First-principles data

When NiAlCu₂ (I4̄m2) is calculated with MACE-MPA-0 (machine-learned potential) (remark: without LO-TO splitting), the highest phonon wavenumber at q = 0 (without LO–TO splitting) is 292 1/cm.

We ran DFT-PBEsol on CdAlSiN₃ (P2₁) (remark: without LO-TO splitting) and found that its highest phonon wavenumber at q = 0 (without LO–TO splitting) is 892 1/cm.

We ran BEEF-vdW on diyttrium carbide electride (R3̄m) (ε_biax = -0.8% in the (0001) plane) (remark: without LO-TO splitting) and found that its highest phonon wavenumber at q = 0 (without LO–TO splitting) is 388 1/cm.

We ran hybrid DFT (HSE06) on Li₃Ga (Fm3̄m) (at 3 GPa) (remark: without LO-TO splitting) and found that its highest phonon wavenumber at q = 0 (without LO–TO splitting) is 422 1/cm.

When Rb2TlSbO4 (Imm2) (on the lattice of Rb2TlPO4) is calculated with DFT (r2SCAN) (remark: without LO-TO splitting), the highest phonon wavenumber at q = 0 (without LO–TO splitting) is 800 1/cm.

When TaPt₃ (Pm3̄m) is calculated with SevenNet-l3i5 (machine-learned potential) (remark: without LO-TO splitting), the highest phonon wavenumber at q = 0 (without LO–TO splitting) is 158 1/cm.

We ran hybrid DFT (HSE06) on Li₄CuNCl₂ (Immm) (remark: without LO-TO splitting) and found that its highest phonon wavenumber at q = 0 (without LO–TO splitting) is 788 1/cm.

We ran PET-OMat-S (machine-learned potential) on Hg3NBr3 (Pm) (remark: without LO-TO splitting) and found that its highest phonon wavenumber at q = 0 (without LO–TO splitting) is 506 1/cm.

We ran DFT (r2SCAN) on YScIn2N4 (P4mm) (-2% biaxial strain in the (001) plane) (remark: without LO-TO splitting) and found that its highest phonon wavenumber at q = 0 (without LO–TO splitting) is 600 1/cm.

When LiZrPtGa (F4̄3m) is calculated with PET-OMat-S (machine-learned potential) (remark: without LO-TO splitting), the highest phonon wavenumber at q = 0 (without LO–TO splitting) is 374 1/cm.

When Rb₄Au₄Se₂TeS (Imm2) is calculated with DFT-PBEsol (remark: without LO-TO splitting), the highest phonon wavenumber at q = 0 (without LO–TO splitting) is 330 1/cm.

When CoPdAg₂In (P3m1) (ε_biax = +2.4% in the (0001) plane) is calculated with hybrid DFT (HSE06) (remark: without LO-TO splitting), the highest phonon wavenumber at q = 0 (without LO–TO splitting) is 189 1/cm.

We ran EAM (force field) on ZrNiCuAl (F-43m) (+1.5% biaxial strain in the (001) plane) (remark: without LO-TO splitting) and found that its highest phonon wavenumber at q = 0 (without LO–TO splitting) is 256 1/cm.

We ran r²SCAN+D3(BJ) on Te₂Se (P6₃mc) (at 6 GPa) (remark: without LO-TO splitting) and found that its highest phonon wavenumber at q = 0 (without LO–TO splitting) is 219 1/cm.

We ran DFT-PBEsol on KNaMg₂Sn₄O₁₀F₂ (C2/m) (remark: without LO-TO splitting) and found that its highest phonon wavenumber at q = 0 (without LO–TO splitting) is 746 1/cm.

When NiAs-type magnesium selenide is calculated with DFT (r2SCAN) (remark: without LO-TO splitting), the highest phonon wavenumber at q = 0 (without LO–TO splitting) is 375 1/cm.

When Sn2Sb2STe4 (P-3m1) is calculated with rVV10 (remark: without LO-TO splitting), the highest phonon wavenumber at q = 0 (without LO–TO splitting) is 181 1/cm.

When TiW₂O₈ (P3̄m1) is calculated with PET-OMat-S+D3(BJ) (machine-learned potential) (remark: without LO-TO splitting), the highest phonon wavenumber at q = 0 (without LO–TO splitting) is 1012 1/cm.

We ran SevenNet-l3i5 (machine-learned potential) on Cs2NaZnF6 (Fm-3m) (at 16 GPa) (remark: without LO-TO splitting) and found that its highest phonon wavenumber at q = 0 (without LO–TO splitting) is 512 1/cm.

When Hf3Ga (Pm-3n) is calculated with DFT-PBEsol (remark: without LO-TO splitting), the highest phonon wavenumber at q = 0 (without LO–TO splitting) is 220 1/cm.

When Hf₂SnSSe₅ (P3m1) (uniaxial strain ε = +1.6% along [112̄0]) is calculated with r²SCAN+D3(BJ) (remark: without LO-TO splitting), the highest phonon wavenumber at q = 0 (without LO–TO splitting) is 297 1/cm.

We ran hybrid DFT (HSE06) on LaNi₂B₂C (lanthanum nickel borocarbide) (I4/mmm) (remark: without LO-TO splitting) and found that its highest phonon wavenumber at q = 0 (without LO–TO splitting) is 1291 1/cm.

We ran Stillinger-Weber (force field) on Cd₂ZnSeTe₂ (I4̄m2) (remark: without LO-TO splitting) and found that its highest phonon wavenumber at q = 0 (without LO–TO splitting) is 266 1/cm.

When VNi2Zn (P4/mmm) is calculated with DFT (LDA) (remark: without LO-TO splitting), the highest phonon wavenumber at q = 0 (without LO–TO splitting) is 318 1/cm.